First-principles data

At the HSE06 level, stannite Cu2ZnSiTe4 (I-42m) shows a volume of 26.8 Å³ per atom.
According to PET-MAD-S 1.6 (machine-learned potential), Ga4AlBAs6 (P3m1, #156) has a formation energy of -0.31 eV per atom.
At the r2SCAN level, Nb6IrAl (Pm-3, #200) (on the lattice of W6IrAl) shows a phonon-limited resistivity at 300 K of 57.4 μΩ cm.
According to HISS, TaSi (Cmcm, #63) (remark: doubtful) has a mean Fermi velocity of 7.459 10⁵ m/s.
At the r2SCAN level, PbSn2ZnS4 (Cm, #8) (+1.5% biaxial strain in the (100) plane) (remark: without LO-TO splitting) shows a highest zone-center phonon of 320 cm⁻¹.
At the PBEsol level, Ti3Ir2NiAl3 (P-62m) (+1.5% biaxial strain in the (0001) plane) (remark: without LO-TO splitting) shows a highest zone-center phonon of 359 cm⁻¹.
According to PBEsol, Ta3Nb4 (I4/mmm, #139) (+0.75% biaxial strain in the (110) plane) has a density of states within about 0.2 eV of the Fermi level of 1.477 states/eV per atom, an energy relative to the unstrained cell of 0.842 meV/atom and a mean in-plane stress, positive in tension of 1.143 GPa.
According to HSE06, Ca2Pt5AuAl4 (Cmmm, #65) (+1.5% uniaxial strain along [001]) has a uniaxial stress, positive in tension of 3.432 GPa.